{"formula": "CHOH* → COH* + H* on Ru(0001)", "xc": "RPBE//rev-vdW-DF2", "remark": "the saddle is mainly another motion than the bond's breaking", "energy barrier for the surface reaction from the adsorbed initial state [eV]": 0.20}
{"formula": "the reaction CH2CH* → CH2* + CH* on Mo(110)", "xc": "r²SCAN+rVV10//rev-vdW-DF2", "remark": "the same calculation in rev-vdW-DF2 missed its lab check; the barrier may be far too high, as the path may not begin at the reactant's lowest pose; only an estimate, as no saddle converged", "energy barrier for the surface reaction from the adsorbed initial state [eV]": 0.90}